Computed values

formula, symmetry, functional, result
TaAsF, "P3m1, No. 156", rev-vdW-DF2, elastic constant C44 -9.02 GPa
Ni3PtGeSi, "P3m1, No. 156", PET-OMat-S (machine-learned potential), elastic constant C44 46.29 GPa; Poisson's ratio (Hill average) 0.384; longitudinal speed of sound in a polycrystal 4.934 km/s; transverse speed of sound in a polycrystal 2.143 km/s; elastic Debye temperature 311.9 K
MoCu, R-3m, EAM (force field), elastic constant C44 25.48 GPa; Poisson's ratio (Hill average) 0.389; longitudinal speed of sound in a polycrystal 3.937 km/s; transverse speed of sound in a polycrystal 1.680 km/s; elastic Debye temperature 228.0 K
CoMnZr12Te4, "P-62m, No. 189", SevenNet-0 (machine-learned potential), elastic constant C44 34.85 GPa
Co7Ti4Ge3Si3, "R3m, No. 160", PET-OMat-S (machine-learned potential), elastic constant C44 100.4 GPa; Poisson's ratio (Hill average) 0.249; longitudinal speed of sound in a polycrystal 6.795 km/s; transverse speed of sound in a polycrystal 3.928 km/s; elastic Debye temperature 555.2 K
ZnCd2S3, "P3m1, No. 156", PET-OMAD-S (machine-learned potential), elastic constant C44 17.80 GPa; Poisson's ratio (Hill average) 0.352; longitudinal speed of sound in a polycrystal 4.420 km/s; transverse speed of sound in a polycrystal 2.111 km/s; elastic Debye temperature 249.1 K
Ti2ZrHf2N5, "R-3m, No. 166", MACE-MPA-0 (machine-learned potential), elastic constant C44 146.4 GPa; Poisson's ratio (Hill average) 0.280; longitudinal speed of sound in a polycrystal 6.867 km/s; transverse speed of sound in a polycrystal 3.795 km/s; elastic Debye temperature 566.5 K
CdZnTe2, P3m1, PET-OMat-S (machine-learned potential), elastic constant C44 14.56 GPa